Simulation summary

Crystal & Space group & Method & Modulus of rigidity (G) [GPa] & E [GPa] & Poisson coefficient & ρ_calc [g/cm^3] & Inverse volume compressibility [GPa] & Elastic anisotropy (universal index) \\
\hline
HoCo2Ge2 & I4/mmm, no. 139 & DFT (r2SCAN) & 73.4 & 185 & 0.26 & 9.13 & 126 & 0.12 \\
Nb3Se2 & I4/mmm, no. 139 & r2SCAN+rVV10 & 46.3 & 116 & 0.25 & 7.42 & 53.6 & 6.3 \\